According to DFT (r2SCAN), the Σ5 (210)[001] symmetric tilt GB in CsCl-type NiAl with Cu on Ni sites (number of solute atoms per unit GB area = 2.73 nm⁻²) has a minimum Cu-Ni internuclear distance of 2.46 Å, a minimum Cu-Al internuclear distance of 2.46 Å, a Bader charge of the Cu solute of -1.11 e and a dilation normal to the GB plane relative to the clean GB of 0.03 Å.